Relaxed structures from a DFT study of interstitial Cu at the Sb core of the 30° Shockley partial in AlSb (F-43m)

They can include metastable forms and reference structures, such as a clean host or a free molecule. Learned potentials proposed many of the starting structures, and made any amorphous part.

The host after the guest has left (288 Al and 288 Sb atoms), relaxed in r2SCAN:
576
Lattice="23.3494 -21.4254 1.0394 22.1577 21.4254 -0.9375 0 0 17.4789" pbc="T T T"
Sb 13.634 10.28 -0.363
Al 31.305 11.143 -0.382
Al 28.841 7.545 -0.265
Al 13.663 7.596 -0.285
Sb 28.803 10.218 -0.288
Al 26.252 14.636 -0.26
Sb 18.749 6.678 -0.188
Sb 26.328 6.656 -0.193
Al 21.276 7.549 -0.172
Sb 21.232 10.223 -0.199
Al 16.173 11.147 -0.248
Al 23.755 11.095 -0.214
Sb 16.178 13.824 -0.233
Sb 23.736 13.768 -0.192
Al 18.713 14.698 -0.173
Sb 26.258 17.305 -0.204
Sb 23.892 3.091 -0.084
Al 18.827 4.004 -0.107
Al 26.403 3.984 -0.122
Sb 18.762 17.373 -0.086
Al 21.293 18.268 -0.077
Al 24.014 0.418 0.039
Al 16.462 0.456 0.049
Sb 13.955 -0.445 0.104
Al 9.045 0.442 0.077
Al 14.087 -3.119 0.222
Sb 11.588 -4.032 0.329
Al 29.265 -3.13 0.267
Al 11.631 -6.707 0.393
Sb 34.458 -3.909 0.419
Al 31.909 -10.261 0.547
Sb 31.911 -7.567 0.459
Al 34.441 -6.612 0.543
Al 6.611 -3.295 0.452
Sb 9.13 -7.623 0.563
Al 4.384 0.438 0.834
Al 37.016 -3.057 0.899
Sb 44.839 -0.479 1.164
Al 42.36 0.455 1.23
Sb 37.19 -0.395 1.341
Sb 4.731 3.064 1.39
Al 37.589 4.094 1.602
Sb 37.625 6.759 1.631
Sb 7.302 6.604 1.711
Sb 35.083 3.264 1.792
Al 7.305 3.901 1.755
Al 9.833 7.553 1.804
Al 32.601 7.601 1.763
Sb 32.586 10.257 1.759
Al 12.354 11.181 1.798
Sb 14.941 6.696 1.923
Sb 30.108 6.666 1.91
Sb 17.44 10.251 1.948
Al 27.539 11.1 1.903
Sb 27.508 13.773 1.916
Sb 12.482 3.116 1.977
Al 15.014 4.018 2.026
Al 30.17 3.991 1.991
Sb 22.547 6.661 2.018
Al 25.066 7.543 1.992
Al 17.475 7.574 1.985
Sb 25.021 10.216 1.967
Al 19.972 11.125 1.985
Sb 19.972 13.804 2.01
Al 22.499 14.683 2.006
Al 25.078 18.243 2.027
Sb 32.739 -0.457 2.112
Sb 20.106 3.109 2.091
Sb 27.665 3.092 2.067
Al 22.624 3.988 2.09
Sb 22.546 17.364 2.086
Sb 25.298 -0.478 2.23
Sb 17.749 -0.449 2.229
Al 20.253 0.438 2.22
Al 27.809 0.42 2.185
Al 12.631 0.452 2.256
Sb 20.416 -18.295 2.402
Al 22.945 -17.4 2.394
Sb 15.355 -4.018 2.404
Sb 22.922 -4.031 2.377
Al 25.447 -3.15 2.396
Al 17.862 -3.122 2.36
Sb 10.104 -0.473 2.386
Sb 23.01 -14.726 2.474
Al 25.545 -13.85 2.524
Al 17.982 -13.798 2.496
Sb 25.563 -11.172 2.53
Sb 17.977 -11.126 2.51
Al 20.499 -10.252 2.488
Sb 20.465 -7.578 2.454
Al 15.415 -6.69 2.482
Al 22.991 -6.706 2.463
Sb 30.561 -4.021 2.495
Al 10.311 -3.144 2.503
Al 33.085 -3.079 2.536
Al 12.935 -10.258 2.589
Al 28.099 -10.298 2.627
Sb 12.906 -7.588 2.561
Sb 28.081 -7.616 2.55
Al 30.605 -6.697 2.617
Al 35.051 0.723 2.601
Al 7.837 -6.703 2.728
Sb 7.803 -4.006 2.727
Sb 33.178 -11.178 2.757
Sb 35.711 -7.55 2.76
Al 38.258 -6.694 2.982
Sb 38.305 -4.016 3.061
Al 40.863 -3.142 3.148
Sb 3.195 -0.497 3.076
Al 0.663 0.436 3.22
Sb 41.113 -0.473 3.382
Al 38.627 0.411 3.49
Sb 38.812 3.111 3.738
Al 36.369 7.647 3.83
Al 31.314 11.117 3.945
Sb 8.629 3.04 4.03
Al 33.881 4.183 3.989
Sb 11.124 6.667 4.019
Sb 33.84 6.823 3.965
Sb 13.63 10.274 4.007
Al 11.172 3.983 4.129
Al 28.844 7.55 4.098
Al 13.655 7.588 4.086
Sb 28.803 10.22 4.075
Al 16.168 11.151 4.122
Sb 16.171 13.832 4.139
Al 26.247 14.624 4.124
Sb 16.305 3.125 4.231
Sb 31.44 3.102 4.163
Al 26.399 3.981 4.245
Sb 18.75 6.677 4.18
Sb 26.331 6.654 4.174
Al 21.276 7.548 4.197
Sb 21.231 10.22 4.169
Al 23.753 11.091 4.157
Sb 23.731 13.762 4.182
Al 18.71 14.703 4.199
Sb 26.239 17.289 4.203
Al 31.522 0.406 4.322
Sb 23.889 3.091 4.284
Al 18.83 4.004 4.261
Sb 18.756 17.379 4.289
Al 21.29 18.277 4.285
Sb 13.979 -0.454 4.407
Sb 21.512 -0.463 4.421
Sb 29.023 -0.472 4.412
Al 24.026 0.418 4.403
Al 16.476 0.455 4.386
Al 21.646 -3.135 4.548
Sb 24.223 -18.316 4.562
Al 19.159 -17.395 4.599
Al 26.776 -17.44 4.611
Al 19.197 -6.686 4.635
Sb 19.127 -4.013 4.557
Sb 26.732 -4.048 4.607
Al 14.087 -3.126 4.577
Al 29.253 -3.134 4.644
Al 8.89 0.422 4.629
Sb 26.826 -14.758 4.707
Sb 19.224 -14.716 4.669
Al 21.746 -13.829 4.659
Sb 21.759 -11.152 4.675
Al 24.289 -10.28 4.706
Al 16.716 -10.236 4.701
Sb 16.678 -7.566 4.671
Sb 24.264 -7.603 4.662
Al 11.635 -6.717 4.746
Al 26.794 -6.724 4.714
Sb 11.59 -4.043 4.669
Sb 29.385 -11.197 4.834
Sb 14.199 -11.112 4.772
Sb 31.915 -7.565 4.828
Sb 34.474 -3.909 4.786
Al 29.371 -13.892 4.899
Al 31.911 -10.259 4.916
Sb 9.136 -7.646 4.853
Al 34.447 -6.612 4.91
Al 6.586 -3.292 5.027
Al 35.107 0.719 5.219
Al 37.054 -3.094 5.252
Al 4.232 0.468 5.383
Sb 44.838 -0.463 5.48
Sb 6.598 -0.675 5.64
Al 42.333 0.452 5.59
Sb 37.419 -0.468 5.704
Sb 4.695 3.097 5.778
Al 37.614 4.095 5.938
Sb 37.635 6.758 5.991
Sb 35.128 3.235 6.117
Al 7.284 3.917 6.136
Sb 7.293 6.616 6.084
Sb 32.564 10.305 6.15
Al 9.829 7.555 6.174
Al 32.588 7.642 6.171
Al 12.355 11.183 6.168
Sb 12.503 3.115 6.344
Al 30.162 4.002 6.328
Sb 14.947 6.702 6.291
Sb 30.103 6.679 6.28
Sb 25.016 10.204 6.336
Sb 17.44 10.25 6.314
Al 27.534 11.079 6.274
Sb 27.517 13.744 6.286
Sb 27.66 3.096 6.435
Al 15.023 4.027 6.392
Sb 22.543 6.655 6.388
Al 25.063 7.534 6.36
Al 17.479 7.575 6.353
Al 19.971 11.119 6.353
Sb 19.964 13.794 6.377
Al 22.487 14.672 6.375
Al 25.017 18.25 6.398
Sb 32.958 -0.396 6.467
Sb 20.101 3.106 6.462
Al 22.621 3.982 6.462
Sb 22.51 17.347 6.453
Sb 25.277 -0.481 6.611
Sb 17.716 -0.445 6.604
Al 20.233 0.434 6.59
Al 27.774 0.423 6.58
Al 12.794 0.459 6.6
Sb 22.921 -4.032 6.748
Al 17.852 -3.118 6.729
Sb 10.342 -0.494 6.698
Sb 20.412 -18.298 6.768
Al 22.946 -17.406 6.754
Sb 23.011 -14.729 6.836
Sb 20.466 -7.579 6.825
Al 22.991 -6.706 6.834
Sb 15.341 -4.009 6.776
Al 25.444 -3.152 6.768
Al 25.55 -13.86 6.888
Al 17.988 -13.796 6.863
Sb 25.567 -11.178 6.898
Sb 17.981 -11.126 6.879
Al 20.501 -10.252 6.859
Sb 12.892 -7.576 6.936
Sb 28.09 -7.61 6.919
Al 15.405 -6.683 6.854
Sb 30.585 -4 6.86
Al 10.352 -3.177 6.867
Al 33.114 -3.044 6.894
Al 28.103 -10.296 6.996
Al 12.926 -10.246 6.965
Al 30.616 -6.683 6.985
Sb 33.178 -11.177 7.126
Sb 35.71 -7.548 7.132
Al 7.898 -6.883 7.085
Sb 7.924 -4.252 7.079
Al 38.256 -6.688 7.362
Sb 38.297 -4.007 7.457
Al 40.856 -3.125 7.527
Sb 2.934 -0.481 7.496
Al 0.492 0.47 7.613
Sb 41.069 -0.448 7.785
Al 38.558 0.486 7.94
Sb 38.8 3.162 8.121
Al 36.37 7.623 8.193
Al 33.876 4.054 8.327
Sb 33.865 6.725 8.312
Sb 8.668 3.066 8.376
Sb 11.135 6.684 8.384
Sb 13.634 10.279 8.376
Al 31.305 11.143 8.357
Sb 31.401 3.127 8.521
Al 11.194 4.007 8.49
Sb 26.328 6.656 8.547
Al 28.841 7.545 8.474
Al 13.663 7.596 8.454
Sb 21.232 10.223 8.54
Sb 28.803 10.218 8.452
Al 16.173 11.147 8.491
Al 23.755 11.095 8.526
Sb 16.178 13.824 8.507
Sb 23.736 13.768 8.547
Al 26.253 14.636 8.479
Sb 26.259 17.305 8.534
Sb 6.663 -0.683 8.567
Al 31.602 0.463 8.609
Sb 16.301 3.126 8.604
Al 18.827 4.004 8.633
Al 26.403 3.984 8.618
Sb 18.749 6.678 8.552
Al 21.276 7.549 8.568
Al 18.713 14.698 8.567
Sb 29.094 -0.463 8.748
Sb 23.893 3.091 8.656
Sb 18.762 17.373 8.653
Al 21.294 18.268 8.663
Sb 21.506 -0.466 8.787
Sb 13.956 -0.446 8.844
Al 9.045 0.441 8.814
Al 24.015 0.418 8.779
Al 16.463 0.456 8.789
Sb 24.199 -18.299 8.939
Sb 19.124 -4.017 8.922
Al 21.643 -3.137 8.917
Al 19.166 -17.391 8.974
Al 26.762 -17.431 8.999
Sb 19.226 -14.712 9.04
Al 21.751 -13.834 9.028
Sb 21.762 -11.155 9.045
Sb 16.676 -7.573 9.034
Sb 24.268 -7.601 9.03
Al 19.194 -6.69 9.002
Sb 26.74 -4.041 8.974
Al 14.087 -3.119 8.962
Al 29.265 -3.129 9.007
Sb 26.817 -14.752 9.088
Sb 14.195 -11.132 9.134
Al 24.292 -10.279 9.072
Al 16.711 -10.246 9.067
Al 11.631 -6.706 9.132
Al 26.799 -6.719 9.082
Sb 11.589 -4.032 9.068
Sb 29.383 -11.198 9.206
Sb 31.911 -7.567 9.198
Sb 34.458 -3.909 9.159
Al 6.613 -3.298 9.19
Al 29.366 -13.892 9.275
Al 31.909 -10.261 9.286
Sb 9.131 -7.623 9.303
Al 34.441 -6.612 9.282
Al 37.017 -3.057 9.638
Al 4.386 0.437 9.574
Sb 44.839 -0.479 9.903
Al 42.36 0.455 9.97
Sb 37.191 -0.395 10.08
Sb 4.731 3.064 10.129
Al 37.589 4.094 10.342
Sb 37.625 6.759 10.371
Sb 35.083 3.264 10.532
Al 7.306 3.901 10.494
Sb 7.302 6.604 10.451
Al 9.833 7.553 10.543
Al 32.601 7.602 10.503
Sb 32.586 10.257 10.499
Al 12.354 11.181 10.537
Sb 30.108 6.666 10.65
Al 27.539 11.1 10.642
Sb 12.482 3.116 10.717
Al 30.17 3.991 10.73
Sb 14.941 6.696 10.662
Al 25.066 7.543 10.731
Al 17.475 7.574 10.725
Sb 25.022 10.216 10.706
Sb 17.44 10.251 10.687
Al 19.972 11.125 10.724
Sb 19.972 13.804 10.75
Sb 27.509 13.773 10.656
Al 22.5 14.683 10.745
Sb 20.106 3.109 10.831
Sb 27.665 3.092 10.806
Al 15.014 4.018 10.766
Al 22.624 3.988 10.829
Sb 22.547 6.661 10.757
Sb 22.547 17.363 10.825
Al 25.08 18.243 10.766
Sb 32.739 -0.457 10.851
Al 27.809 0.42 10.924
Sb 25.298 -0.478 10.969
Sb 17.749 -0.449 10.969
Al 20.253 0.438 10.96
Al 12.632 0.453 10.996
Sb 20.417 -18.295 11.141
Al 22.945 -17.4 11.134
Sb 15.355 -4.018 11.143
Sb 22.922 -4.031 11.117
Al 25.447 -3.15 11.136
Al 17.862 -3.122 11.099
Sb 10.105 -0.472 11.124
Sb 23.01 -14.726 11.214
Al 17.982 -13.798 11.236
Sb 17.977 -11.126 11.249
Al 20.499 -10.252 11.227
Sb 20.464 -7.578 11.194
Al 15.415 -6.69 11.221
Al 22.991 -6.706 11.203
Sb 30.561 -4.021 11.235
Al 10.31 -3.143 11.242
Al 25.545 -13.85 11.263
Sb 25.563 -11.173 11.269
Al 12.934 -10.258 11.329
Sb 12.906 -7.588 11.3
Sb 28.081 -7.616 11.29
Al 33.085 -3.079 11.276
Al 35.052 0.723 11.341
Al 28.099 -10.298 11.366
Al 30.605 -6.697 11.357
Sb 33.178 -11.178 11.496
Sb 35.711 -7.55 11.499
Al 7.837 -6.702 11.467
Sb 7.803 -4.005 11.466
Al 38.258 -6.694 11.721
Sb 38.306 -4.016 11.8
Sb 3.196 -0.497 11.815
Al 40.863 -3.142 11.887
Al 0.664 0.435 11.959
Sb 41.113 -0.473 12.122
Al 38.628 0.411 12.229
Sb 38.812 3.111 12.477
Al 36.368 7.647 12.569
Al 33.881 4.183 12.729
Sb 33.84 6.823 12.704
Sb 13.63 10.274 12.746
Al 31.314 11.117 12.684
Sb 8.629 3.04 12.769
Sb 11.124 6.667 12.758
Al 13.655 7.588 12.825
Al 28.844 7.55 12.837
Sb 28.803 10.22 12.814
Sb 31.44 3.102 12.903
Al 11.172 3.983 12.868
Sb 18.75 6.677 12.92
Sb 26.332 6.654 12.913
Al 21.276 7.547 12.936
Sb 21.231 10.22 12.909
Al 23.753 11.091 12.896
Al 16.168 11.151 12.862
Sb 16.171 13.832 12.878
Sb 23.731 13.761 12.921
Al 26.247 14.624 12.863
Al 18.71 14.703 12.938
Sb 26.238 17.288 12.943
Sb 16.305 3.125 12.97
Sb 23.889 3.091 13.024
Al 18.83 4.004 13
Al 26.399 3.981 12.985
Sb 18.756 17.379 13.028
Al 21.291 18.277 13.024
Sb 13.979 -0.454 13.147
Al 24.026 0.418 13.143
Al 31.521 0.406 13.062
Al 16.476 0.455 13.126
Sb 21.512 -0.463 13.161
Sb 29.023 -0.472 13.151
Sb 24.223 -18.317 13.302
Al 19.159 -17.395 13.339
Al 26.776 -17.44 13.35
Sb 19.127 -4.013 13.297
Sb 26.732 -4.048 13.346
Al 14.086 -3.126 13.317
Al 21.645 -3.135 13.287
Sb 26.826 -14.758 13.446
Sb 19.224 -14.716 13.408
Al 21.746 -13.829 13.398
Sb 21.759 -11.152 13.414
Al 24.289 -10.28 13.445
Al 16.716 -10.236 13.44
Sb 16.678 -7.566 13.41
Sb 24.264 -7.603 13.401
Al 19.197 -6.686 13.375
Sb 11.589 -4.043 13.408
Al 29.253 -3.134 13.384
Al 8.891 0.423 13.367
Sb 14.199 -11.112 13.511
Al 11.635 -6.716 13.485
Al 26.794 -6.724 13.454
Sb 34.474 -3.909 13.525
Al 29.371 -13.892 13.638
Sb 29.385 -11.197 13.573
Sb 9.136 -7.645 13.592
Sb 31.915 -7.565 13.567
Al 34.447 -6.612 13.65
Al 31.911 -10.259 13.656
Al 6.585 -3.293 13.768
Al 37.054 -3.094 13.991
Al 35.107 0.719 13.959
Al 4.232 0.468 14.123
Sb 44.838 -0.464 14.219
Al 42.333 0.452 14.329
Sb 6.599 -0.676 14.379
Sb 37.419 -0.468 14.443
Sb 4.695 3.097 14.518
Al 37.614 4.095 14.678
Sb 37.634 6.758 14.73
Sb 7.294 6.616 14.823
Sb 35.128 3.235 14.856
Al 7.285 3.918 14.875
Al 9.829 7.556 14.914
Al 32.588 7.642 14.91
Sb 32.564 10.306 14.889
Al 12.355 11.183 14.907
Sb 14.947 6.702 15.03
Sb 30.103 6.679 15.019
Al 27.534 11.079 15.013
Sb 27.516 13.744 15.025
Sb 12.502 3.116 15.084
Al 15.023 4.027 15.131
Al 30.162 4.002 15.067
Sb 22.543 6.655 15.127
Al 25.063 7.534 15.099
Al 17.479 7.575 15.092
Sb 25.016 10.204 15.076
Sb 17.44 10.25 15.054
Al 19.971 11.119 15.092
Sb 19.964 13.794 15.117
Al 22.487 14.672 15.114
Al 25.016 18.25 15.138
Sb 32.958 -0.396 15.206
Sb 20.101 3.106 15.202
Sb 27.66 3.097 15.175
Al 22.621 3.982 15.201
Sb 22.509 17.347 15.192
Sb 17.715 -0.446 15.344
Al 20.233 0.434 15.329
Al 27.773 0.423 15.32
Al 12.793 0.46 15.339
Sb 10.341 -0.494 15.438
Sb 25.276 -0.481 15.35
Sb 20.412 -18.298 15.508
Al 22.946 -17.406 15.493
Sb 15.34 -4.009 15.515
Sb 22.921 -4.032 15.488
Al 25.444 -3.152 15.507
Al 17.852 -3.118 15.469
Sb 23.011 -14.729 15.575
Al 25.55 -13.861 15.628
Al 17.988 -13.796 15.603
Sb 25.567 -11.178 15.637
Sb 17.981 -11.126 15.618
Al 20.501 -10.252 15.599
Sb 20.466 -7.579 15.564
Al 15.405 -6.683 15.593
Al 22.991 -6.706 15.573
Sb 30.585 -4 15.6
Al 10.352 -3.176 15.607
Al 33.114 -3.044 15.634
Al 28.103 -10.296 15.735
Al 12.926 -10.246 15.705
Sb 12.891 -7.575 15.675
Sb 28.089 -7.61 15.659
Al 30.616 -6.683 15.724
Al 7.897 -6.882 15.824
Sb 7.923 -4.251 15.821
Sb 33.178 -11.176 15.865
Sb 35.71 -7.548 15.872
Al 38.256 -6.688 16.102
Sb 38.297 -4.007 16.197
Sb 2.933 -0.482 16.236
Al 40.856 -3.125 16.266
Al 0.491 0.47 16.352
Sb 41.069 -0.448 16.525
Al 38.558 0.486 16.679
Sb 38.799 3.162 16.86
Al 36.37 7.624 16.933
Sb 8.668 3.066 17.116
Al 33.876 4.054 17.067
Sb 11.135 6.684 17.123
Sb 33.864 6.725 17.051
Al 11.193 4.007 17.229
Sb 6.662 -0.681 17.308
Al 31.601 0.463 17.348
Sb 16.301 3.126 17.343
Sb 31.401 3.127 17.26
Sb 21.506 -0.466 17.526
Sb 29.094 -0.463 17.487
Sb 24.199 -18.3 17.678
Al 19.165 -17.391 17.713
Al 26.762 -17.431 17.739
Al 19.194 -6.69 17.742
Sb 19.124 -4.017 17.661
Sb 26.74 -4.041 17.714
Al 21.643 -3.138 17.656
Sb 26.817 -14.752 17.828
Sb 19.226 -14.712 17.779
Al 21.751 -13.834 17.768
Sb 21.762 -11.155 17.784
Al 24.292 -10.279 17.812
Al 16.711 -10.246 17.806
Sb 16.676 -7.574 17.774
Sb 24.268 -7.601 17.769
Al 26.799 -6.719 17.821
Sb 29.383 -11.198 17.945
Sb 14.195 -11.132 17.873
Al 29.367 -13.892 18.015
